compound; symmetry; theory; V/N [Å³ per atom]
Fe₂CoPt₂Ni intermetallic; P4mm; MACE-MPA-0 (machine-learned potential); 13.2